Q: What does optB86b-vdW give for KWO3 (Pm-3m)?
A: The volume is 12.3 Å³/atom.

Q: What does DFT-PBE give for CsCl-type CsAu (Pm-3m) (-2% [110] uniaxial strain)?
A: The energy relative to the unstrained cell is 0.831 meV/atom and the uniaxial stress, positive in tension is -0.321 GPa.